Calculated properties

crystal & system & theory & remark & reacting H-Cl distance at the transition state [Å] & reacting Hf-O distance at the transition state [Å] & reacting O-H distance at the transition state [Å] & reacting Hf-Cl distance at the transition state [Å] \\
\hline
amorphous SiO2 with 4.1 OH/nm² & reaction O-H* + HfCp2Cl2 → O-Hf(C5H5)2Cl* + HCl (HfCp2Cl2 = dichlorobis(cyclopentadienyl)hafnium) at a full inhibitor layer of bis(dimethylamino)dimethylsilane (bound by SiMe2(NMe2)2 + H* → SiC4H12N* + C2H7N; 2.1 per nm²), less one molecule per cell,, cell footprint 1.45 nm² & r2SCAN+rVV10 & one patch of a glass that a learned potential made; the reference layer relaxed to a lower form; the slab has a lower form & 1.72 & 2.23 & 1.06 & 3.14 \\